First-principles data

optB86b-vdW predicts that Hg substituting for Cd in CdCu2GeSSe3 (space group P1, triclinic) (on 1 of 5 sublattice sites) (remark: doubtful: it includes the strain energy of another functional's geometry) has a ΔE_sub of 0.8 eV.
hybrid DFT (HSE06) gives a neutral F vacancy (site 1 of 2) in Li2CrF6 (space group P42/mnm) (36-atom cell) (remark: doubtful) a calculated largest E_g near the Fermi energy of 2.064 eV.
hybrid DFT (HSE06) gives a HgCd3Se4(1 1 0) slab (space group Pmn21, orthorhombic) (11.3 Å thick layer) an average nearest-neighbor distance of 2.603 Å, a separation of the film's two opposite outermost atomic planes of 10.75 Å and a shortest interatomic distance of 2.540 Å.
DFT (r2SCAN) predicts that Zn4Cu7Ni (space group P-1, triclinic) has an average DOS within approximately ±0.4 eV of the Fermi level of 0.321 states/eV per atom.
DFT (r2SCAN) predicts that the (11-20) surface of MgZn2SSe2 (space group P3m1) (4.0 Å film) has an ionization potential of 6.2 eV.
r²SCAN+SOC predicts that Ti9HfGe6 (space group P312, trigonal) has an average DOS within approximately ±0.4 eV of the Fermi level of 0.676 states/eV per atom.
r²SCAN+D3(BJ)-ATM gives Y substituting for Sr in SrBi2O4 (space group C2/m) (1 in 4) a ΔE_sub of -0.8 eV.
r²SCAN+D3(BJ) gives Zn substituting for In in Ga5InS6 (space group P3m1, trigonal) (on 1 of 4 sublattice sites) an a-axis lattice constant of 3.635 Å, a unit-cell parameter c of 23.18 Å, an average distance from the dopant site to its 4 nearest neighbors of 2.352 Å and a relative change in mean atomic volume of -1.059 %.
DFT (PBEsol) predicts that CoFeBaP2 (space group I-4m2, tetragonal) has an a-axis lattice constant of 3.714 Å, a unit-cell parameter c of 12.38 Å, a mass density of 6.108 g cm⁻³, an average nearest-neighbor distance of 2.399 Å and a shortest interatomic distance of 2.180 Å.
HSEsol predicts that the (10-10) surface of FeCo3Ni8 (space group P-31m) (11.0 Å film) (remark: doubtful: the cells may be in different spin or electronic states, so their differences needn't come from the stated change) has a net magnetic moment μ of 1.3 μB per atom.
HISS+SOC predicts that a Zn5SSe2Te2(1 0 0) slab (space group I-4m2, tetragonal) (4.1 Å thick layer) has a calculated minimum direct band gap of 2.970 eV.
PET-MAD-S 1.6 (machine-learned potential) gives Bi2ZnRa2 (space group Ibam, orthorhombic) a minimum optical phonon frequency ω_min at the Γ point (imaginary modes negative) of 45.89 cm⁻¹.